DFT results

HSE06 with r2SCAN's spin-orbit shift predicts that a SnSe₂/SnSb₂Te₄ van der Waals heterostructure (remark: unreliable, as it has next to no gap) has a computed band gap of SnSb₂Te₄ of 0.585 eV and a computed band gap of SnSe₂ of 1.45 eV.

r2SCAN+rVV10 with HSE06 band edges predicts that a film of cubic AlP(111)A on rhombohedral CdCl₂(0001) has a valence band step from CdCl₂ to AlP of 1.71 eV and a conduction band step from CdCl₂ to AlP of -0.884 eV.

r2SCAN+rVV10 with HSE06 band edges gives a film of monoclinic NdSe₂(100) on cubic Ge(110), lattice match 2 (remark: 4f levels left out) a valence band step from Ge to NdSe₂ of -0.483 eV and a conduction band step from Ge to NdSe₂ of -0.710 eV.

r2SCAN+rVV10 with HSE06 band edges gives a film of monoclinic BeP₂(111̄) on trigonal HfS₂(0001) a valence band step from HfS₂ to BeP₂ of 0.768 eV and a conduction band step from HfS₂ to BeP₂ of 0.470 eV.

r2SCAN+rVV10 with HSE06 band edges gives tetragonal La₂O₂Te(102) with a β-Mo₂N(100) overlayer (remark: this method failed a lab check: a barrier's change between two metals on one substrate) a barrier height ΦBn of 1.28 eV and a barrier height ΦBp of 1.33 eV.

DFT (r2SCAN) predicts that ZrNbGe (zirconium niobium germanide) [I4/mmm, No. 139] has a V/N of 19 A^3/atom.

r2SCAN+rVV10 gives α-BiNbO₄(010) covered by tetragonal TiAlN₂(001) [rock salt (100)] (remark: this method failed a lab check: work of separation) an ideal work of separation of 1.21 J m⁻².

r2SCAN+rVV10 gives SiO₂(001) (P4₁2₁2) covered by cubic MgAu(100) a shortest nearest-neighbour distance across the interface of 1.91 Å.

r2SCAN+rVV10 with HSE06 band edges predicts that pyrochlore La₂Zr₂O₇(110) with a bcc W(110) overlayer (remark: this method failed a lab check: a barrier's change between two metals on one substrate) has a barrier height ΦBn of 1.92 eV and a barrier height ΦBp of 3.63 eV.

r2SCAN+rVV10 predicts that tetragonal Ba₂HfS₄(001) covered by δ-NbN(100) (remark: this method failed a lab check: work of separation) has an ideal work of separation of 0.845 J m⁻².

r2SCAN+rVV10 with HSE06 band edges predicts that a film of chalcopyrite-type CuPN₂(110) on monoclinic BiScO₃(010) has a valence band step from BiScO₃ to CuPN₂ of 1.74 eV and a conduction band step from BiScO₃ to CuPN₂ of 1.44 eV.

r2SCAN+rVV10 predicts that rhombohedral RbErO₂(0001) covered by cubic Si(111), lattice match 2 has a shortest nearest-neighbour distance across the interface of 3.86 Å.